Computed values

| Formula | Method | Remark | Cahill-Pohl minimum thermal conductivity at 300 K [W/(m K)] | Cahill-Pohl minimum thermal conductivity at high temperature [W/(m K)] | Longitudinal speed of sound [km/s] | Transverse speed of sound [km/s] |
|---|---|---|---|---|---|---|
| amorphous tin zinc tungsten oxide (Zn/(Sn+Zn+W) = 0.27, W/(Sn+Zn+W) = 0.15) | r2SCAN+rVV10 | a learned potential made the glass | 0.89 | 0.98 | 4.69 | 2.47 |
| a-SiLaON (27.5 at.% Si, 13.5 at.% La, 26.6 at.% O and 32.5 at.% N) | r2SCAN+rVV10 | a learned potential made the glass | 1.1 | 1.2 | 6.18 | 3.25 |